We ran DFT-r2SCAN on TiSi2-type TiGe2 (under uniaxial strain of -1.5% in the [001] direction, other dimensions fixed) and found that its mean nearest-neighbor separation is 2.588 angstrom, its shortest center-to-vertex distance in the Ti coordination polyhedron is 2.588 angstrom and its longest Ti–X distance (X = first-shell neighbor) is 2.915 angstrom. When BaCa (Pmmn) is calculated with DFT-r2SCAN, the formation energy from the elements is 0.0 eV per atom. We ran TASK on rhombohedral Cs3AsS3 (R3m) (remark: doubtful) and found that its harmonic average of the effective mass of holes over crystal directions is 3.109 m0. We ran SCAN on tetragonal Ta3Mo2 (I4/mmm) and found that its calculated E_g is 0.0 eV. When rhombohedral NiAg (R-3m) is calculated with PET-OMat-S (machine-learned potential), the formation energy from the elements is 0.2 eV per atom. When tetragonal Ti3InAl2 (P4/mmm) is calculated with vdW-DF3-opt1, the density of states within about 0.2 eV of the Fermi energy is 0.866 states/eV per atom. When tetragonal CaCo2SiSn (I4mm) is calculated with MACE-MPA-0 (machine-learned potential), the formation energy from the elements is -0.4 eV per atom. When trigonal Hf6N2O (P-31m) (at 7.5 GPa) is calculated with HISS, the density of states within about 0.2 eV of the Fermi energy is 0.478 states/eV per atom. When Mg2GeO4 (Fd-3m) is calculated with DFT-PBEsol, the total (electronic + ionic) dielectric constant is 9. We ran DFT-r2SCAN on monoclinic Ba2SrGa2O6 (C2/m) and found that its crystal density is 5.181 g/cm^3, its mean nearest-neighbor separation is 1.999 angstrom, its unit cell dimension a is 10.42 angstrom, its b-axis lattice constant is 6.123 angstrom, its cell parameter along the c axis is 6.757 angstrom and its β angle of the conventional unit cell is 117.3 deg. When trigonal Ba2CaTe3 (P-3m1) is calculated with PET-OMat-S (machine-learned potential), the cell volume per atom is 40 Å^3/atom. We ran DFT-HSE06 on orthorhombic Ca4TeSeF4 (Cmmm) (+2% (001) biaxial strain) and found that its cell volume per atom is 19 Å^3/atom.